In4GaN5 in Cmc21
functional: r²SCAN+rVV10
shear modulus: 64 GPa
Young's modulus: 168 GPa

MgAl2S4 in Imma, orthorhombic
functional: r²SCAN
shear modulus: 12 GPa
Young's modulus: 32 GPa

VRuRh6Ir in Cmmm, orthorhombic
functional: r²SCAN
shear modulus: 171 GPa
Young's modulus: 429 GPa

CaF2 in Pnma, orthorhombic
functional: r²SCAN
shear modulus: 36 GPa
Young's modulus: 95 GPa
measured: CaF2 (Fm-3m): shear modulus = 42.8 GPa (295.5 K, Hill average of single-crystal constants), Young's modulus = 98.6 GPa

Er2O2S in P-3m1
functional: r²SCAN
shear modulus: 76 GPa
Young's modulus: 193 GPa

MgZr4N6 in C2/c
functional: r²SCAN
shear modulus: 112 GPa
Young's modulus: 280 GPa

Eu2Cu3Ag6In8 in R-3m, rhombohedral
functional: r²SCAN
shear modulus: 33 GPa
Young's modulus: 86 GPa

MgMnB4 in Cmmm
functional: r²SCAN
shear modulus: 169 GPa
Young's modulus: 392 GPa

RbNaNb2Se4 in P21/m, monoclinic
functional: r²SCAN+rVV10
shear modulus: 35 GPa
Young's modulus: 88 GPa

Mn2CoNi in Fm-3m, cubic
functional: r²SCAN
shear modulus: 108 GPa
Young's modulus: 271 GPa

RaThHg2Tl2 in P-6m2, hexagonal
functional: PBEsol
shear modulus: 22 GPa
Young's modulus: 57 GPa

Ge4MoReN8 in Pmma, orthorhombic
functional: r²SCAN
shear modulus: 68 GPa
Young's modulus: 167 GPa

LuS2 in C2/m, monoclinic
functional: r²SCAN
shear modulus: 25 GPa
Young's modulus: 63 GPa

YTh5N4 in P-3m1, trigonal
functional: r²SCAN
shear modulus: 48 GPa
Young's modulus: 125 GPa

Sc4O3N in Pm-3m
functional: r²SCAN
shear modulus: 138 GPa
Young's modulus: 336 GPa

BaRu2H6 in Fd-3m, cubic
functional: r²SCAN
shear modulus: 52 GPa

Li2PbTeO6 in R3
functional: r²SCAN+rVV10
shear modulus: 76 GPa
Young's modulus: 189 GPa

CeTiN2 in Pnma, orthorhombic
functional: r²SCAN
shear modulus: 125 GPa
Young's modulus: 311 GPa

HfAsTe in Immm
functional: r²SCAN
shear modulus: 64 GPa
Young's modulus: 154 GPa

K5Re(CN)6 in C2/m
functional: r²SCAN+rVV10
shear modulus: 16 GPa
Young's modulus: 42 GPa

ZnAl3SiN5 in P2221, orthorhombic
functional: r²SCAN
shear modulus: 131 GPa
Young's modulus: 326 GPa

SrMg2Pd2 in I4/mmm
functional: r²SCAN
shear modulus: 24 GPa
Young's modulus: 64 GPa

Ta2B in I4/mcm
functional: r²SCAN
shear modulus: 194 GPa
Young's modulus: 466 GPa

BiInSi2Te6 in R3
functional: r²SCAN+rVV10
shear modulus: 14 GPa
Young's modulus: 36 GPa

InBi in P4/mmm
functional: r²SCAN
shear modulus: 9 GPa
Young's modulus: 25 GPa

CuNOF4 in P-1
functional: r²SCAN+rVV10
shear modulus: 13 GPa
Young's modulus: 35 GPa

La2YMg2 in I4/mmm, tetragonal
functional: r²SCAN
shear modulus: 23 GPa
Young's modulus: 57 GPa

Na2AuSb in Cmcm, orthorhombic
functional: r²SCAN+rVV10
shear modulus: 16 GPa
Young's modulus: 41 GPa

BaAgSeF in P4/nmm, tetragonal
functional: r²SCAN
shear modulus: 24 GPa
Young's modulus: 63 GPa

ScTiN2 in I41/amd, tetragonal
functional: r²SCAN
shear modulus: 191 GPa
Young's modulus: 457 GPa

LaInN2 in R-3m, rhombohedral
functional: r²SCAN
shear modulus: 47 GPa
Young's modulus: 128 GPa

SnTa2O6 in P-31m
functional: r²SCAN
shear modulus: 44 GPa
Young's modulus: 115 GPa